First-principles data

r2SCAN+rVV10 run on Li2HgSiTe4 (I-4) finished: bulk modulus = 29 GPa
r2SCAN run on barium zirconium borate (BaZr(BO₃)₂) (R3̄) finished: bulk modulus = 97 GPa
r2SCAN+U run on ZnMo₄O₈ (C2) finished: bulk modulus = 117 GPa
PBEsol run on Ni₉Cu₃Ge₁₀Si₂ (Pm) finished: bulk modulus = 138 GPa
r2SCAN run on Pt2Al3Si (P4/nmm) finished: bulk modulus = 151 GPa
r2SCAN run on indium vanadate (InVO₄) (I4₁/a) finished: bulk modulus = 165 GPa; vs measured: InVO4 (CrVO4-type, Cmcm): bulk modulus = 69 GPa
r2SCAN run on Ti2Co6NiSi3 (P-3m1) finished: bulk modulus = 206 GPa
r2SCAN+U run on Y₂CuMnO₅ (Pmn2₁) finished: bulk modulus = 141 GPa
r2SCAN+U run on Ni₂Fe₂O₅ (C2/m) finished: bulk modulus = 186 GPa
r2SCAN run on Cr₄Te₅ (I4/m) finished: bulk modulus = 53 GPa
r2SCAN+rVV10 run on B₃Se (P3̄m1) finished: bulk modulus = 48 GPa
r2SCAN+U run on SrCu₃O₄ (Cmmm) finished: bulk modulus = 99 GPa
r2SCAN run on Nb7O8 (Cmmm) finished: bulk modulus = 231 GPa
r2SCAN+rVV10 run on Pb₃YBiSe₃ (Pm3̄m) finished: bulk modulus = 56 GPa
r2SCAN run on SmCr₂Si₂ (I4/mmm) finished: bulk modulus = 99 GPa
r2SCAN+rVV10 run on tellurium dioxide (TeO₂) (P2₁2₁2₁) finished: bulk modulus = 46 GPa; vs measured: TeO2 (tetragonal, P41212): bulk modulus = 44.4 GPa
r2SCAN+U run on Ni4AlGeO8 (R3m) finished: bulk modulus = 208 GPa
r2SCAN run on Fe₁₆Al₆GeO₃₂ (P1) finished: bulk modulus = 198 GPa
r2SCAN run on Hf₄Fe₄Ge₃Si₄ (I4/mmm) finished: bulk modulus = 151 GPa
r2SCAN run on Mg₁₇Ni₈Al₈SiO₁₇ (P4/mmm) finished: bulk modulus = 167 GPa
r2SCAN run on BaMoO₃ (R3̄m) finished: bulk modulus = 145 GPa
r2SCAN+U run on NaCa₆Ni₃O₁₂ (C2) finished: bulk modulus = 129 GPa
r2SCAN+U run on Ti₂Si₂O₇ (P1̄) finished: bulk modulus = 171 GPa
r2SCAN run on CaMg15Si8 (R3m) finished: bulk modulus = 53 GPa
PBEsol run on TiTaCo₆ (Fm3̄m) finished: bulk modulus = 258 GPa
r2SCAN run on Nb4VN6 (P-6c2) finished: bulk modulus = 266 GPa
r2SCAN run on NiNb₂N₃ (P6₃/mcm) finished: bulk modulus = 296 GPa
r2SCAN run on NaMgAs (P4/nmm) finished: bulk modulus = 37 GPa
r2SCAN+rVV10 run on Ni4Pd (Cm) finished: bulk modulus = 215 GPa
PBEsol run on Hf₂Fe₂BeSiH₂ (C2/m) finished: bulk modulus = 171 GPa
r2SCAN+rVV10 run on CdZnTe₂ (I4̄2d) finished: bulk modulus = 47 GPa
r2SCAN run on Fe₂Be₁₅Al₂ (R3̄m) finished: bulk modulus = 145 GPa